BaNbMn₄O₈ [P4/m, No. 83] was studied in r2SCAN, where its net spin moment equals 0.00 μ_B/atom. ordered V₃Ge₀.₅Si₀.₅ [Pm3̄, No. 200] was studied in PET-OMat-S (machine-learned potential), where its cell volume per atom equals 13.3 Å^3/atom. ordered Sn₀.₅Ge₀.₅O₂ [P2/c, No. 13] (-3.6% (100) biaxial strain, out-of-plane dimension fixed) was studied in PBEsol (remark: without LO-TO splitting), where its highest phonon wavenumber at q = 0 (without LO–TO splitting) equals 838 cm^-1. hexagonal BaVSe₃ [P6₃/mmc, No. 194] (spin-restricted) was studied in RPBE, where its electronic DOS in a window of about ±0.2 eV centered on the Fermi energy equals 0.968 states/eV per atom. Within PBE+D3(BJ), Si3C [R3m] (-3% uniaxial strain along [0001]) (remark: doubtful) is found to have a strain energy per atom of 6.888 meV atom⁻¹. Within PBEsol, an ultrathin sheet of NbWS₂Se₂ is found to have an electronic DOS in a window of about ±0.2 eV centered on the Fermi energy of 0.417 states/eV per atom. Within PBE, RhCo2Al6 [P4/mmm] (at 4 GPa) is found to have an electronic DOS in a window of about ±0.2 eV centered on the Fermi energy of 0.445 states/eV per atom. Within PBE, NaNbSe2 [P63/mmc] is found to have a directionally averaged hole effective mass (harmonic mean) of 0.774 m_e. TiSiO4 [Pnc2] was studied in SevenNet-l3i5 (machine-learned potential), where its cell volume per atom equals 9.1 Å^3/atom. Within GW (G₀W₀@PBE), GeC5 [P3m1] (-1.2% biaxial strain in the (0001) plane) is found to have a calculated direct gap Eg,dir of 3.463 eV. Si₄C [Imma, No. 74] was studied in PBEsol, where its cell volume per atom equals 16.3 Å^3/atom. Mn6NaZnN2 [P4/mmm] was studied in LDA, where its cell volume per atom equals 10.6 Å^3/atom. Within r²SCAN+SOC, SbInS2Te [Imm2] (remark: doubtful: it includes the strain energy of another functional's geometry) is found to have a formation enthalpy of -0.23 eV per atom. Mg₆Zn₂GaN [P4/mmm, No. 123] was studied in PET-OMat-S (machine-learned potential), where its Hill-averaged shear modulus GH equals 15.60 GPa, its isotropic Young's modulus in the Voigt–Reuss–Hill (VRH) scheme equals 41.52 GPa, its elastic tensor component C11 equals 89.63 GPa, its elastic tensor component C12 equals 12.17 GPa, its elastic tensor component C13 equals 15.69 GPa and its elastic tensor component C33 equals 103.6 GPa. Within rigid-ion Morse (force field), ordered MgGe₀.₅Si₀.₅O₃ [R3, No. 146] ((0001) biaxial strain, ε = -1.2%) is found to have a cell volume per atom of 9.4 Å^3/atom. Within PBE+U, BaSrTi2O6 [R3m] (+1% biaxial strain in the (0001) plane) is found to have a conduction-band effective mass of 1.10 m_e.